DFT results

In-Ga-Zn oxide (amorphous, 4:1:1 metal atomic ratio), O atom (bonded to 4 In; 3.21 Å from the defect) at interstitial H (charge +1; as a hydroxyl; nearest metals In at 2.6 Å, In at 2.6 Å, In at 2.7 Å, In at 3.2 Å and In at 3.5 Å) by HSE06 on r2SCAN geometries (remark: such values missed their lab check; a learned potential made the glass; the structure isn't a minimum in HSE06) → quadrupole coupling C_Q of ¹⁷O -1.96 MHz
Si(001)-(2×1):H surface, apart from the reacting sites, reaction GeH3CH3(g) → GeH2CH3* + H* (dissociative adsorption) at the two atoms of one dimer (bare Si and bare Si), cell cross-section 2.36 nm² parallel to the surface by r2SCAN+rVV10 → zero-point correction to the activation barrier (from the adsorbed state) -0.02 eV, zero-point correction to the transition-state energy (relative to the separated reactants) 0.00 eV, zero-point correction to the adsorption energy before reaction 0.02 eV, zero-point correction to the reaction energy (from the separated reactants to the product) 0.05 eV
interstitial B at the Σ7 (321)[-111] symmetric tilt grain boundary in CsCl-type NiAl, 1.09 at/nm² of solute by r²SCAN → shortest B-Ni distance 1.98 Å, shortest B-Al distance 2.21 Å, Bader charge of the B solute -1.56 e, expansion normal to the boundary, relative to the clean one 0.07 Å
bond scission of adsorbed CHC(CF3)O that gives CC(CF3)O* and H* on iridium (111) by harmonic transition-state theory on rev-vdW-DF2 (remark: this method missed its lab check on barriers) → log10 of the forward rate constant in s⁻¹ (200 °C) 8.2, log10 of the forward rate constant in s⁻¹ (300 °C) 9.1, log10 of the forward rate constant in s⁻¹ (400 °C) 9.7, log10 of the backward rate constant in s⁻¹ (300 °C, per site at unit coverages) 8.7
La6Pd13Zn4 (Im-3m, #229), structure optimized with r2SCAN by GGA-PBEsol → ballistic conductance per area (across the (001) plane) 0.258 ×10¹⁵ S/m², ballistic conductance per area (across the (110) plane) 0.264 ×10¹⁵ S/m², ballistic conductance per area (across the (111) plane) 0.266 ×10¹⁵ S/m²
cubic aluminium arsenide, Mn_Al, under the most favourable growth conditions for the dopant, Δμ_Mn = -0.51 eV and Δμ_Al = -0.73 eV relative to the elemental phases by r2SCAN with HSE06 band edges (remark: the defect may not keep this charge in a larger cell; not checked against measurements) → formation energy with Fermi level at valence band top (charge -2) 4.78 eV
elementary step cyclo[CH(SiH2)CHCHCHCH]* → c-C5H5* + SiH2* on the nickel-terminated δ-Ni2Si(100) surface (cell with b < a < c) by optB88-vdW//rev-vdW-DF2 (remark: the same calculation in rev-vdW-DF2 missed its lab check; no saddle, as the path falls straight to the products) → energy of the proposed path's top above the adsorbed reactant 0.59 eV
rutile-type TiO2, (100) film clamped to the lattice of IrO2, space group Pnn2, the ideal rutile cell's axes by GGA-PBEsol (remark: the same calculation in PBEsol on the r2SCAN+rVV10 structure missed its lab check) → optical permittivity along a 7.28, optical permittivity along b 7.13, optical permittivity along c 7.15
amorphous WO3 with 4.1 OH per nm² (a model of tungsten's native oxide), reaction [C2H3O2]* + Ru(EtCp)2 → EtCp* + [C2H3O2]Ru(EtCp) (Ru(EtCp)2 = bis(ethylcyclopentadienyl)ruthenium) at a full inhibitor layer of acetic acid (bound by AcOH + OH* → C2H3O2* + H2O; 3.4 per nm²), 1.46 nm² cell by optB88-vdW//r2SCAN+rVV10 (remark: not checked against measurements; from a constrained structure, not a true saddle; one patch of a glass that a learned potential made) → transition-state energy (relative to the separated reactants) 1.75 eV, activation barrier (from the adsorbed state) 2.93 eV
(10-10) face of AlN with one F adsorbed on each topmost Al site and one H on each topmost N site, etch step *AlF + *NH + HF(g) + H2O(g) → *AlF-F + *NH-H + H2O(g) (HF splitting its H-F bond over AlF and NH, with H2O as the proton's relay), computational cell spanning 0.93 nm² in the surface plane by r2SCAN+rVV10 → change in the cell's outward dipole (after the step, with any gaseous product gone, from the surface before the step) -0.12 e Å
single O vacancy in the near-interface region of an amorphous Al2O3/(-201)-oriented β-Ga2O3 structure, at a depth of 3.4 Å in amorphous Al2O3 from interface 2, 3-fold coordinated by Al by r²SCAN (remark: one site in one model; one charge is only metastable; a nearby site is lower; a lower state of another sort isn't counted; a lower structure may be missing; the same calculation in HSE06 missed its lab check) → transition level above valence band of β-Ga2O3 (+2/+1) 3.70 eV, transition level above valence band of β-Ga2O3 (+2/0) 3.29 eV
2H-WS2 (P63/mmc), Te on S's site by r2SCAN+rVV10 with HSE06 band edges → only stable charge 0.00 e